{"formula": "SiBr4 adsorption complex on OH-covered amorphous HfO2, with 6.7 OH groups/nm²", "case": "non-dissociative adsorption, θ = 0.84 nm⁻²", "xc": "r2SCAN+rVV10", "remark": "one small patch, and a learned potential made the glass; at best metastable, as a reacted form is lower in r2SCAN+rVV10", "shortest bond from adsorbate Br to surface Hf [Å]": 2.87, "shortest bond from adsorbate Si to surface O [Å]": 1.78, "shortest H···Br hydrogen-bond distance (surface O-H donor) [Å]": 2.31, "largest adsorption-induced change in Br-Si bond length [Å]": 0.308}